Simulation summary

Al at the (10-13)[1-210] symmetric tilt grain boundary in hcp Ru, one solute atom per 0.67 nm² by DFT-r2SCAN (remark: not checked against measurements; the host has moments that may be an artifact) -> free-surface segregation energy from a substitutional site in bulk Ru (negative if bound) (solute at its most stable site on either fracture surface) -1.25 eV